DFT results

When Ba2CuAgO3 (space group Cm) is calculated with PBEsol, the average volume per atom is 21 Å^3/atom. When Mg4Mn4Si3Ge (space group I4mm) is calculated with LDA (remark: not the ground state), the average volume per atom is 15 Å^3/atom. When La2ScInO (space group P4/mmm) is calculated with MACE-MPA-0 (machine-learned potential), the average volume per atom is 24 Å^3/atom. We ran LDA on PdRhIn2 (space group Fm-3m) and found that its average volume per atom is 16 Å^3/atom.